Simulation summary

1L-PdSe2 contacted by Bi(0001) was studied in r²SCAN+rVV10 with HSE06 band edges (remark: this method failed a lab check: a barrier's change between two contacts, against spectra), where its Ec − EF at the interface equals 0.727 eV and its EF − Ev at the interface equals 1.52 eV. Within DFT-r2SCAN, the Cu(Na) alloy at 850 K is found to have a GB segregation free energy of -0.740 eV, a segregation energy at the most favourable site of -0.889 eV and a volume increase per atom of solute in solid solution of 7.10 Å^3. Sn(100) on CaSnO3(001) (orthorhombic perovskite structure) was studied in r²SCAN+rVV10 (remark: this method failed a lab check: a work of adhesion's change between two substrates), where its interfacial cleavage energy equals 1.05 J/m^2, its work of adhesion (capped at twice the metal surface energy) equals 1.05 J/m^2 and its contact angle equals 39.5 °. scheelite-type CaWO4(001) covered by CuAu(101) was studied in r²SCAN+rVV10 with HSE06 band edges, where its Ec − EF at the interface equals 1.45 eV. AgBr(100) (Fm-3m) with a ZnRh2O4(100) (Fd-3m) overlayer was studied in r²SCAN+rVV10, where its work of separation (WoS) equals 1.09 J/m^2, its minimum interfacial distance equals 2.22 Å and its interfacial dipole equals -0.256 eV. Within r²SCAN+rVV10 with HSE06 band edges, ZrNI/ZrNCl bilayer (remark: this method failed a lab check: barrier for holes) is found to have a valence band lineup (ZrNCl measured from ZrNI) of -2.06 eV. BaSiN2(010) (Cmce) with a GeO2(10-10) (P3121) overlayer was studied in r²SCAN+rVV10, where its work of separation (WoS) equals 1.08 J/m^2, its minimum interfacial distance equals 2.46 Å and its interfacial dipole equals 3.74 eV. Within DFT-r2SCAN, CuAu-ordered GaAlAs2 is found to have a cell volume per atom of 22.8 Å^3/atom.